Simulation summary

| crystal | space group | functional | remark | E_form [eV/atom] |
|---|---|---|---|---|
| BaPdMnGa | R3m | PBEsol | - | -0.26 |
| half-Heusler URhSb | - | HSE06 | - | -0.94 |
| Zr2PtPdGa2 | P-6m2 | OFR2 | - | -0.85 |
| VSi7C8 | P3m1 | LDA | doubtful: it includes the strain energy of another functional's geometry | -0.16 |
| Pt3Ni | P4/mmm | HSE06 | doubtful: it includes the strain energy of another functional's geometry | -0.23 |
| BeCd3TeS3 | Amm2 | PET-OMAD-S+D3(BJ) (machine-learned potential) | - | -0.61 |
| LaAg2GeSb | P4/nmm | vdW-DF3-opt1 | - | -0.47 |
| ZrMnGaC | P-6m2 | PBEsol | - | -0.40 |
| InAl5As3Bi3 | P3m1 | MACE-MPA-0 (machine-learned potential) | - | -0.11 |
| Ag2HfTeO6 | R3 | HSE06 | - | -1.54 |
| Ba2PdTe | R-3m | MACE-MPA-0 (machine-learned potential) | - | -1.06 |
| AgAuB2O4 | C2 | MACE-MPA-0+D3(BJ) (machine-learned potential) | - | -1.47 |